First-principles data

[GGA-PBEsol] SrVCoP2 [I-4m2, No. 119], copper substituting for cobalt, substituted fraction x = 1/5: DOS within ~0.4 eV of EF = 0.763 states/eV per atom, spin polarisation in the vicinity of the Fermi level = 10.62 %, total magnetization of the cell = 3.437 μB, maximum atom-resolved spin moment = 0.656 μB
[r²SCAN] PtAuCuIn [I-4m2, No. 119], iron substituting for platinum, substituted fraction x = 1/8: DOS within ~0.4 eV of EF = 0.331 states/eV per atom, spin polarisation in the vicinity of the Fermi level = -7.41 %, maximum atom-resolved spin moment = 2.968 μB